DFT results

crystal & system & method & remark & result \\
\hline
the gas-phase dissociative ionization e⁻ + Co(CO)(NO)(N2) → Co(NO)(N2)⁺ + CO + 2 e⁻ & - & r2SCAN-D4//ωB97X-D3(BJ) & not checked against measurements & thermochemical threshold energy at 0 K 9.34 eV \\
gas-phase reaction SiI3OC(CH3)(CHC(CH3)(O)) → SiIOC(CH3)(CHC(CH3)(O)) + I2 & - & optB88-vdW//PBE0-D3(BJ) & not checked against measurements & reaction enthalpy at 298 K 160.7 kJ/mol \\
SiH4 + OH → SiH3 + H2O (abstraction, gas phase) & - & ωB97M-V//ωB97X-D3(BJ) & - & reaction enthalpy at 298 K -102.6 kJ/mol; Gibbs energy of reaction at 100 °C and 1 bar -109.1 kJ/mol; Gibbs energy of reaction at 200 °C and 1 bar -110.9 kJ/mol; Gibbs energy of reaction at 300 °C and 1 bar -112.6 kJ/mol; Gibbs energy of reaction at 400 °C and 1 bar -114.2 kJ/mol \\
an O vacancy with added 2 H near the interface of amorphous Al2O3 on amorphous In3GaZn2O8 & 5.2 Å into the amorphous Al2O3 from interface 1 & HSE06 & one site in one model; not checked against measurements & binding energy (positive if bound) relative to 2 free H atoms (charge +1 before and after) 3.78 eV; binding energy (positive if bound) relative to 2 free H atoms (charge 0 before and after) 5.44 eV \\
solid Mo(C11H11)(allyl)(CO)2 (C11H11 has SMILES Cc1ccc(C)[c-]2cccc12) & P21/c molecular crystal with 4 formula units in the primitive unit cell & rev-vdW-DF2 & - & mean Mo-C bond length 2.265 Å; shortest intermolecular C-H contact 2.51 Å; shortest intermolecular O-H contact 2.31 Å; shortest intermolecular C-C contact 3.36 Å \\
hydroxylated m-ZrO2(-111) surface (4.5 bridging OH/nm²) & dichlorobis(cyclopentadienyl)hafnium adsorbed, 1.33 nm² of surface per supercell & transition-state theory on HSE06-D3(BJ)//r2SCAN+rVV10 & not checked against measurements; includes a rearrangement of the surface & Arrhenius activation energy of molecular desorption (250 °C) 1.89 eV; log10 of the rate constant of molecular desorption in s⁻¹ (150 °C) -4.3; log10 of the rate constant of molecular desorption in s⁻¹ (250 °C) 0.0; log10 of the rate constant of molecular desorption in s⁻¹ (350 °C) 2.9; log10 of the rate constant of molecular desorption in s⁻¹ (450 °C) 5.0 \\
intermediate species in the vapor-phase ligand exchange of ZrF4 with Al(C2H5)3 producing Zr(C2H5)F3 and Al(C2H5)2F & singlet state, old and new bonds both present & PW6B95-D3(BJ)//ωB97X-D3(BJ) & not checked against measurements & enthalpy at 298 K relative to the separated reactants -106.0 kJ/mol \\
CHC adlayer on the Si-terminated NbSi2 (10-12) facet & slab area 1.53 × 10⁻¹⁴ cm² per cell & rev-vdW-DF2 & the surface itself rearranges; at best metastable in rev-vdW-DF2; lies above a mixture of thinner and denser layers in rev-vdW-DF2 & work function (11.7 per nm²) 3.70 eV; mean Bader charge per adsorbate (11.7 per nm²) -1.74 e \\
parallel bilayer of MoSi2N4 sliding from AbBcBbA BcCaCcB to AbBcBbA CaAbAaC stacking & sites labeled bottom to top, uppercase for anions and lowercase for cations & optB86b-vdW & not checked against measurements; sensitive to the choice of valence shells & energy of a shear domain wall (Frenkel-Kontorova model) 1.527 eV/nm; energy of a tensile domain wall (Frenkel-Kontorova model) 2.561 eV/nm; width of a tensile domain wall (Frenkel-Kontorova model) 12.20 nm \\
tetragonal (P42/nmc) HfO2 with Co on 9.38% of the cation sites and compensating vacancies on 4.69% of the O sites & stress-free, one quasi-random Hf29Co3O61 cell & HSE06 & not checked against measurements; the tetragonal cell is distorted, and is tetragonal only on average & mean optical permittivity 4.36 \\
CH3C(CH2)OH adsorbed on the Ni/Si-terminated NiSi(111) surface & - & detailed balance with unit sticking on r2SCAN+rVV10//rev-vdW-DF2 & the same calculation in rev-vdW-DF2 missed its lab check on binding energies & log10 of the desorption rate constant in s⁻¹ (200 °C) -3.1; log10 of the desorption rate constant in s⁻¹ (300 °C) 0.7; log10 of the desorption rate constant in s⁻¹ (400 °C) 3.3 \\
melt-quenched amorphous InGaZnO4 (quench rate 3 K/ps) & H atom (neighbours Zn at 1.74 Å (which has 4 O), In at 1.85 Å (4 O); nearest O at 2.42 and 2.50 Å) at an O vacancy holding one H (charge -1; as H on metal; the missing O was bonded to 2 Ga and 1 Zn; nearest metals Zn at 1.4 Å, Ga at 1.4 Å, Ga at 2.0 Å, Zn at 3.4 Å and Zn at 3.7 Å) & r2SCAN & such values missed their lab check, which had only other elements; a learned potential made the glass; it may ionize in a larger cell; metals trap two of the electrons, and in HSE06 such forms are almost never as stable as charge +1; the sign means little, as η is near 1 & quadrupole coupling C_Q of ²H 0.039 MHz; field-gradient asymmetry η 0.91 \\